Calculated properties

## HfVInC (P6<sub>3</sub>mc, No. 186)
r²SCAN results
largest spin moment within a sphere: 0.69 μB
mean spin splitting in the top 1 eV of filled states: 0.012 eV
mean spin splitting in the bottom 1 eV of empty states: 0.013 eV
largest spin polarisation of a current: 0.0 %

## Li3Pd (Fm-3m)
r²SCAN results
absorption of a small sphere in water (400 to 700 nm): 32 μm²/μm³
absorption of a small sphere in water (700 to 1350 nm): 4.9 μm²/μm³

## SrLaRh5As2 (P4/mmm)
r²SCAN results
plasma frequency: 3.78 eV
rms Fermi velocity: 4.63 ×10⁵ m/s
resistivity times mean free path: 18.6 ×10⁻¹⁶ Ω m²
lowest plasma frequency: 3.28 eV
highest plasma frequency: 4.01 eV
resistivity times mean free path along best axis: 16.3 ×10⁻¹⁶ Ω m²

## TlLaSnBr6 (P-31c)
r2SCAN+SOC results
valence spin splitting: 0.00 meV
valence spin splitting coefficient α: 0.00 eV Å
conduction spin splitting: 0.00 meV
conduction spin splitting coefficient α: 0.00 eV Å

## Na<sub>3</sub>Cr<sub>2</sub>PaS<sub>6</sub> (C2/m, No. 12)
HSE06 results
calculated band gap: 0.82 eV

## Ti<sub>2</sub>V<sub>5</sub>W<sub>5</sub> (P3m1, No. 156)
r²SCAN results
volume: 15.0 Å³ per atom

## Nb<sub>3</sub>SIBr<sub>6</sub> (P3m1, No. 156)
r2SCAN+SOC results
valence spin splitting: 13 meV
conduction spin splitting: 4 meV
conduction spin splitting coefficient α: 0.06 eV Å

## TlAgS (Pnma)
r2SCAN shifted to the HSE06 gap results
refractive index at 589 nm (along a): 3.35
refractive index at 589 nm (along b): 3.43
refractive index at 589 nm (along c): 3.66